DFT results

the reaction TaI* + H* → Ta* + HI* on N-terminated ε-TaN(10-11) was studied in optB88-vdW//rev-vdW-DF2 (remark: the same calculation in rev-vdW-DF2 missed its lab check; no saddle, and the path may rise further), where its energy of the highest point on the proposed path relative to the reactants adsorbed separately equals 3.49 eV. the reaction of adsorbed HCl with adsorbed O to give adsorbed OH and adsorbed Cl on the (110) surface of RhAl terminated by both Al and Rh was studied in rev-vdW-DF2 (remark: this method missed its lab check; no saddle, as the path falls straight to the products; the top lies below the separated reactants or products), where its energy of the highest point on the proposed path relative to the reactants adsorbed separately equals -0.11 eV. HCl(a) + O(a) → OH(a) + Cl(a) on W(110) was studied in optB88-vdW//rev-vdW-DF2 (remark: the same calculation in rev-vdW-DF2 missed its lab check; no saddle, as the path falls straight to the products; the top lies below the separated reactants or products), where its energy of the highest point on the proposed path relative to the reactants adsorbed separately equals -0.16 eV. Within r²SCAN+rVV10//rev-vdW-DF2, the NH₃* + O* → NH₂* + OH* step on the (100) surface of TiN with mixed N/Ti termination (remark: the same calculation in rev-vdW-DF2 missed its lab check; a lower minimum lies just before the saddle; no saddle was found on the path; the top lies below the separated reactants or products) is found to have an energy of the highest point on the proposed path relative to the reactants adsorbed separately of 0.00 eV.